SevenNet-l3i5 (machine-learned potential) run on CdBeSeTe (P3m1, no. 156), Bi on the Se site, site fraction 1/9 finished: substitution energy = 2.39 eV
PET-OMat-S (machine-learned potential) run on NbTi3Si2Ge2 (Pm, no. 6), Ga on the Si site (site 1 of 2), site fraction 1/8 finished: substitution energy = 0.24 eV
r2SCAN+D3(BJ)-ATM run on LaAgHf2O6 (Pmn2_1, no. 31), N on the O site (site 3 of 4), site fraction 1/24 (remark: doubtful: it includes the strain energy of another functional's geometry) finished: substitution energy = 5.08 eV
PBE+D3(BJ) run on α-Si3N4, Ce on the Si site (site 2 of 2), site fraction 1/12 (remark: doubtful: it includes the strain energy of another functional's geometry) finished: substitution energy = 2.39 eV
MACE-MPA-0 (machine-learned potential) run on Hf2CN (P-3m1, no. 164), Ti on the Hf site, site fraction 1/18 finished: substitution energy = 0.46 eV
LDA run on Si8C7Ge (Pm), In substituting for Si (site 1 of 8), 1 in 16 (remark: doubtful: it includes the strain energy of another functional's geometry) finished: substitution energy = 1.19 eV
PBE+D3(BJ) run on WMoS4 (R3m, no. 160), P on the S site (site 4 of 4), site fraction 1/16 finished: substitution energy = 1.68 eV
MACE-MPA-0 (machine-learned potential) run on Ta2Si (Ibam), Ga substituting for Si, under -1% of biaxial strain in the (100) plane, 1 in 8 finished: substitution energy = 1.09 eV
MACE-MPA-0 (machine-learned potential) run on LiMg2 (P-3m1, no. 164), Pb on the Mg site (next to 12 Mg), site fraction 1/16 finished: substitution energy = -0.18 eV
PBEsol run on Zr2N (P4_2/mnm, no. 136), Hf on the Zr site, site fraction 1/16 finished: substitution energy = 0.03 eV
MACE-MPA-0 (machine-learned potential) run on MgCdSnSiO6 (R3), Au substituting for Mg, 1 in 4 finished: substitution energy = 7.24 eV
r2SCAN+D3(BJ) run on HfPtSe4 (P-3m1, no. 164), La on the Pt site, site fraction 1/4 finished: substitution energy = -2.22 eV
PET-MAD-S 1.6 (machine-learned potential) run on ScIn4GaN6 (P3m1, no. 156), Ge on the In site (site 2 of 4), site fraction 1/12 finished: substitution energy = -0.83 eV
SevenNet-l3i5 (machine-learned potential) run on CdHg2S3 (P3m1, no. 156), In on the Cd site, site fraction 1/4 finished: substitution energy = 0.11 eV
SevenNet-0 (machine-learned potential) run on Sc5AlN6 (C2/m, no. 12), O on the N site (next to 6 Sc), site fraction 1/12 finished: substitution energy = -3.11 eV
RPBE run on TiTaCN (R3m), S substituting for C, 1 in 7 (remark: doubtful: it includes the strain energy of another functional's geometry) finished: substitution energy = 1.72 eV
PBE+D3(BJ) run on Ge2CO2 (I-4m2, no. 119), F on the O site, at a (001) biaxial strain of -0.5% (ordered structure's axes), site fraction 1/10 finished: substitution energy = 0.66 eV
SevenNet-0+D3(BJ) (machine-learned potential) run on BiSb3S2Te4 (Cm), N substituting for S (next to 3 Bi), 1 in 6 finished: substitution energy = 2.56 eV
PET-OMat-S (machine-learned potential) run on PbSe (Cmcm, no. 63), Te on the Se site, site fraction 1/12 (remark: doubtful: it includes the strain energy of another functional's geometry) finished: substitution energy = 0.38 eV
WC run on Al5PAs4 (R3m, no. 160), Ge on the P site, site fraction 1/4 (remark: doubtful: it includes the strain energy of another functional's geometry) finished: substitution energy = 2.13 eV
PET-MAD-S 1.6 (machine-learned potential) run on SrCaTi2O6 (I-42m), Ba substituting for Sr, 1 in 4 finished: substitution energy = 0.55 eV
PBE+D3 run on CsBa2PI2 (P-6m2, no. 187), S on the I site, site fraction 1/8 (remark: doubtful: it includes the strain energy of another functional's geometry) finished: substitution energy = 0.95 eV
PBE+D3(BJ) run on Ga3Al2P5 (Cm, no. 8), Ge on the P site (site 4 of 5), site fraction 1/15 (remark: doubtful: it includes the strain energy of another functional's geometry) finished: substitution energy = 2.26 eV
PBE run on MgCdSSe (P3m1, no. 156), In on the Cd site, site fraction 1/9 (remark: doubtful: it includes the strain energy of another functional's geometry) finished: substitution energy = 0.89 eV
PET-MAD-S 1.6 (machine-learned potential) run on CuPt-type Ga2AsSb, S on the As site, site fraction 1/7 finished: substitution energy = 0.16 eV
PBE+D3(BJ) run on WMoS3Se (P3m1, no. 156), Re on the Mo site, site fraction 1/4 finished: substitution energy = 1.72 eV
PET-OMAD-S (machine-learned potential) run on Ge3Si7 (Cm, no. 8), Ga on the Si site (site 6 of 7), site fraction 1/21 finished: substitution energy = 0.28 eV
rev-vdW-DF2 run on WMoSeSTe2 (P3m1, no. 156), As on the Se site, site fraction 1/4 finished: substitution energy = 1.32 eV
MACE-MPA-0 (machine-learned potential) run on In4Ga2PAs5 (P3m1), S substituting for As (site 2 of 5), 1 in 15 finished: substitution energy = -0.33 eV
PBEsol run on Mg3ZnTe4 (P-43m, no. 215), Cl on the Te site, site fraction 1/16 (remark: doubtful) finished: substitution energy = 0.11 eV
MACE-MPA-0 (machine-learned potential) run on MgZn2O3 (P3m1), Y substituting for Mg, under +0.75% of biaxial strain in the (0001) plane ({111} on the underlying cubic axes), 1 in 4 finished: substitution energy = -0.28 eV
r²SCAN run on Mg2Zn5O7 (R3m, no. 160), Ag on the Zn site (site 5 of 5), site fraction 1/15 finished: substitution energy = 4.15 eV